Computed values

Ba3WInP4 (P6322) / r2SCAN meta-GGA / formation energy: -0.69 eV/atom
NiAlTaO6 (nickel aluminum tantalum oxide) (P-31m) / r2SCAN+U / formation energy: -2.39 eV/atom
Ba2OsC2 (barium osmium carbide) (P-3m1) / r2SCAN meta-GGA / formation energy: -0.06 eV/atom
FeHgSn2 intermetallic (P-3m1) / r2SCAN meta-GGA / formation energy: 0.19 eV/atom
CoCrF7 (cobalt chromium fluoride) (C2/m) / r2SCAN+U+rVV10 / formation energy: -2.35 eV/atom
Au4S (gold sulfide) (Pm), spin polarization neglected / r2SCAN+rVV10 / formation energy: 0.07 eV/atom
Bi2AlO5 (bismuth aluminum oxide) (P21) / r2SCAN+rVV10 / formation energy: -1.88 eV/atom
ZrWC2 (R-3m) / r2SCAN meta-GGA / formation energy: -0.47 eV/atom
Co2GaGe (cobalt gallium germanide) (P-6m2) / r2SCAN meta-GGA / formation energy: 0.01 eV/atom
MnAl8B18 (manganese aluminum boride) (R-3m) / r2SCAN meta-GGA / formation energy: -0.07 eV/atom
CoGaSb2 (cobalt gallium antimonide) (Pm) / r2SCAN+rVV10 / formation energy: -0.03 eV/atom
Mg3Ru2In5 (Cmcm) / r2SCAN meta-GGA / formation energy: -0.19 eV/atom
MgV2Se4 (C2/c) / HSE06+D3 / formation energy: -1.20 eV/atom
La3O4 (lanthanum oxide) (Pnma) / r2SCAN meta-GGA / formation energy: -3.44 eV/atom
Al4CaAs4S (P3m1) / r2SCAN meta-GGA / formation energy: -0.94 eV/atom
LaGa3O3 (lanthanum gallium oxide) (P-1) / r2SCAN meta-GGA / formation energy: -2.04 eV/atom